CsAu(IO₃)₄ [I-4] by r2SCAN => magnetic moment 0.0 μ_B/atom
thorium gold arsenide ThAuAs [P4/nmm] by r2SCAN+rVV10 => magnetic moment 0.0 μ_B/atom
ThSiTe [P-3m1] by r2SCAN+rVV10 => magnetic moment 0.0 μ_B/atom
dysprosium nickel silicide Dy₆Ni₁₆Si₇ [Fm-3m] by r2SCAN (remark: 4f moments left out) => magnetic moment 0.0 μ_B/atom
thallium niobium selenide Tl₃NbSe₄ [I-43m] by r2SCAN+rVV10 => magnetic moment 0.0 μ_B/atom
Be₉Te₆Se₂Br₂ [Pmm2] by r2SCAN+rVV10 => magnetic moment 0.0 μ_B/atom
AgSnF7 [P-1] by r2SCAN+rVV10 => magnetic moment 0.0 μ_B/atom
calcium bismuth iodide Ca₂BiI [P6₃/mmc] by r2SCAN+rVV10 => magnetic moment 0.0 μ_B/atom
orthorhombic lanthanum scandium oxide [Pnma] by r2SCAN => magnetic moment 0.0 μ_B/atom
ZnAlAsSe [R3m] by r2SCAN+rVV10 => magnetic moment 0.0 μ_B/atom
Hg₃Te₂Cl₂ [I2₁3] by r2SCAN+rVV10 => magnetic moment 0.0 μ_B/atom
L12 Zr₃Al by r2SCAN+rVV10 => magnetic moment 0.0 μ_B/atom
ZrCl₂F₂ [I4/mmm] by r2SCAN+rVV10 => magnetic moment 0.0 μ_B/atom
NaSrBi intermetallic [P4/nmm] by r2SCAN => magnetic moment 0.0 μ_B/atom
thallium strontium tantalum oxide Tl₂SrTa₂O₇ [I4/mmm] by r2SCAN => magnetic moment 0.0 μ_B/atom
NbRh intermetallic [Pmma] by PBE => magnetic moment 0.0 μ_B/atom
Sr₂(PO₄)I [P2₁/c] by r2SCAN => magnetic moment 0.0 μ_B/atom
lanthanum iridium antimonide LaIrSb [Pnma] by r2SCAN+rVV10 => magnetic moment 0.0 μ_B/atom
tantalum beryllium boride Ta₃BeB₅ [Amm2] by r2SCAN => magnetic moment 0.0 μ_B/atom
half-Heusler yttrium palladium bismuthide by r2SCAN+rVV10 => magnetic moment 0.0 μ_B/atom
radium beryllium selenide RaBeSe₂ [C2/m] by r2SCAN+rVV10 => magnetic moment 0.0 μ_B/atom
palladium gold titanium oxide PdAu₂TiO₆ [P-1] by rev-vdW-DF2 => magnetic moment 0.0 μ_B/atom
platinum gallium telluride Pt₃GaTe₂ [P6₃/mmc] by r2SCAN => magnetic moment 0.0 μ_B/atom
calcium silicon nitride (CaSiN₂) [I-42d] by r2SCAN => magnetic moment 0.0 μ_B/atom